Simulation summary

We ran DFT (LDA) on A15 Ta3Au (biaxially strained by +1.5% in the (001) plane) and found that its density of states N(E) averaged over approximately EF ± 0.2 eV is 1.371 states/eV per atom, its strain-induced change in total energy is 11.84 meV atom⁻¹ and its mean in-plane stress σ∥ (positive = tensile) is 7.193 GPa.
When hexagonal LaPt5 intermetallic (space group P6/mmm, #191) (+1.6% uniaxial deformation along [1-100], cell otherwise fixed) is calculated with DFT-r2SCAN (remark: doubtful), the density of states N(E) averaged over approximately EF ± 0.2 eV is 0.708 states/eV per atom.